{"formula": "Au5Pd6V", "sg": "Immm", "xc": "DFT-r2SCAN", "abs(m_spin) on V (SOC) [μB]": 1.84}
{"formula": "PuRbCs2Br6", "sg": "P2_1/c", "xc": "r2SCAN+U", "abs(m_spin) on Pu (SOC) [μB]": 4.64, "net spin magnetisation including spin-orbit coupling [μB per formula unit]": 4.86}
{"formula": "PuBa2Cs2O6", "sg": "C2/m", "xc": "DFT-r2SCAN", "abs(m_spin) on Pu (SOC) [μB]": 1.91, "net spin magnetisation including spin-orbit coupling [μB per formula unit]": 1.87}
{"formula": "FeBiLaBaO6", "sg": "Cm", "xc": "r2SCAN+U", "abs(m_spin) on Fe (SOC) [μB]": 3.86, "net spin magnetisation including spin-orbit coupling [μB per formula unit]": 4.12}
{"formula": "PdPt3Ag2", "sg": "P-3m1", "xc": "DFT-r2SCAN", "abs(m_spin) on Pd (SOC) [μB]": 0.40, "net spin magnetisation including spin-orbit coupling [μB per formula unit]": 0.69}
{"formula": "Ni2CoW", "sg": "Cmcm", "xc": "DFT-r2SCAN", "abs(m_spin) on Co (SOC) [μB]": 1.04}
{"formula": "ZnPuAsO", "sg": "R-3m", "xc": "DFT-r2SCAN", "abs(m_spin) on Pu (SOC) [μB]": 4.14, "net spin magnetisation including spin-orbit coupling [μB per formula unit]": 4.86}
{"formula": "Tc2CoPbO8", "sg": "C2/m", "xc": "r2SCAN+U", "abs(m_spin) on Co (SOC) [μB]": 2.49, "abs(m_spin) on Tc (SOC) [μB]": 0.39, "net spin magnetisation including spin-orbit coupling [μB per formula unit]": 1.02}
{"formula": "MnLiFrSe2", "sg": "I-4m2", "xc": "r2SCAN+rVV10", "abs(m_spin) on Mn (SOC) [μB]": 4.21}
{"formula": "ZnFe4W", "sg": "F-43m", "xc": "DFT-r2SCAN", "abs(m_spin) on W (SOC) [μB]": 0.93, "abs(m_spin) on Fe (SOC) [μB]": 2.32, "net spin magnetisation including spin-orbit coupling [μB per formula unit]": 7.75}
{"formula": "Rb2PaNpO6", "sg": "P4/mmm", "xc": "DFT-r2SCAN", "abs(m_spin) on Np (SOC) [μB]": 1.65}
{"formula": "Yb2YTaO7", "sg": "Cmcm", "xc": "DFT-r2SCAN", "abs(m_spin) on Yb (SOC) [μB]": 0.84}
{"formula": "VTa4Ge3", "sg": "I4/mcm", "xc": "DFT-r2SCAN", "abs(m_spin) on V (SOC) [μB]": 0.75}
{"formula": "Pt7Ni5", "sg": "P-1", "xc": "DFT-r2SCAN", "abs(m_spin) on Pt (SOC) [μB]": 0.33, "net spin magnetisation including spin-orbit coupling [μB per formula unit]": 6.64}
{"formula": "LiPbCrCl6", "sg": "P-31c", "xc": "r2SCAN+U", "abs(m_spin) on Cr (SOC) [μB]": 2.75}
{"formula": "PuSrRbCl6", "sg": "P-31c", "xc": "r2SCAN+U", "abs(m_spin) on Pu (SOC) [μB]": 4.56, "net spin magnetisation including spin-orbit coupling [μB per formula unit]": 4.86}
{"formula": "Hf3Fe8Sn", "sg": "R3m", "xc": "DFT-r2SCAN", "abs(m_spin) on Hf (SOC) [μB]": 0.57, "abs(m_spin) on Fe (SOC) [μB]": 2.49, "net spin magnetisation including spin-orbit coupling [μB per formula unit]": 16.01}
{"formula": "Al2Ir2Mn2TiHf", "sg": "P-4m2", "xc": "DFT-r2SCAN", "abs(m_spin) on Mn (SOC) [μB]": 3.67}
{"formula": "Mn5HgCl12", "sg": "C2/m", "xc": "r2SCAN+U+rVV10", "abs(m_spin) on Mn (SOC) [μB]": 4.51, "net spin magnetisation including spin-orbit coupling [μB per formula unit]": 5.00}
{"formula": "PuB3H12", "sg": "Fm-3c", "xc": "DFT-r2SCAN", "abs(m_spin) on Pu (SOC) [μB]": 4.25}
{"formula": "Hf2TiIn", "sg": "P4/mmm", "xc": "DFT-r2SCAN", "abs(m_spin) on Ti (SOC) [μB]": 1.39}
{"formula": "V2WCr", "sg": "P4/mmm", "xc": "DFT-r2SCAN", "abs(m_spin) on V (SOC) [μB]": 0.81, "abs(m_spin) on Cr (SOC) [μB]": 1.62}
{"formula": "InNi2SbO6", "sg": "R3", "xc": "r2SCAN+U", "abs(m_spin) on Ni (SOC) [μB]": 1.68}
{"formula": "NpCu2Ag2S4", "sg": "C2/m", "xc": "DFT-r2SCAN", "abs(m_spin) on Np (SOC) [μB]": 2.81}